Calculated properties

r2SCAN on HSE06 geometries predicts that the oxygen interstitial neighboring a silicon vacancy (Oᵢ–V_Si) in beta-trisilicon tetranitride (charge +3, spin 1/2, about C1 symmetry, nucleus: N with 2 N at 1.35 to 1.36 Å and 1 O at 1.37 Å, part of the defect and with the most spin) (remark: in a test radical the isotropic part was over 25% off the all-electron value) has an isotropic ¹⁴N hfcc of 70.8 MHz and a ¹⁴N anisotropic hyperfine constant b (A∥ = a + 2b) of 30.4 MHz.